Calculated properties

Calculations on the surface reaction HCOOH* → HCOO* + H* over Ru(0001) at a Me-amd coverage of 3.1 per nm² (1.59 nm² cell, Me-amd: N,N'-dimethylacetamidinate) with rev-vdW-DF2 (remark: not checked against measurements) yield a reaction energy (each species adsorbed separately) of -1.12 eV.
Calculations on the etch step (*O)SiF3 + HCl(g) + H2O(g) → *OH + H2O(g) + SiClF3(g) (HCl breaking the last Si-O back bond, with H2O as the proton's relay; once the site has reacted with 2 HF) on α-cristobalite SiO₂(101) at a single-silanol coverage of 4.9 groups/nm² (simulation cell of 1.63 nm²) with HSE06-D3(BJ)//r²SCAN+rVV10 (remark: not checked against measurements) yield a reaction energy (from the separated reactants to the separated products) of 0.53 eV, a reaction energy (from the separated reactants to the separated products, at the best site found) of 0.38 eV, a reaction energy (from the separated reactants to the adsorbed products, before desorption) of -0.30 eV and a desorption energy of both gaseous products of 0.83 eV.
With optB88-vdW//rev-vdW-DF2, we obtain for AlH₃Cl* → AlH₂Cl* + H*, Al/Cu-terminated η2-CuAl(001), axes b < c < a (remark: this method puts whole depositions too far uphill) a reaction energy (each species adsorbed separately) of 0.22 eV.
Calculations on the reaction HfHCp(NH)Cl* → HfHCp(NH)* + Cl* on Hf/N-terminated HfN(100) with RPBE//rev-vdW-DF2 (remark: this method puts whole depositions too far uphill) yield a reaction energy (each species adsorbed separately) of -0.14 eV.